DFT results

When PbSnAs2 in R3m is calculated with r2SCAN+D3(BJ) (remark: doubtful: it includes the strain energy of another functional's geometry), the formation energy is -0.01 eV per atom.
When LiCuH2 in P4/mmm is calculated with r2SCAN+D3(BJ) (remark: doubtful: it includes the strain energy of another functional's geometry), the formation energy is -0.15 eV per atom.
We ran LDA on Pd2InSb in Pmn2_1 (remark: doubtful: it includes the strain energy of another functional's geometry) and found that its formation energy is -0.44 eV per atom.
When Sc2AlBN4 in Pm is calculated with PET-OMat-S (machine-learned potential), the formation energy is -1.23 eV per atom.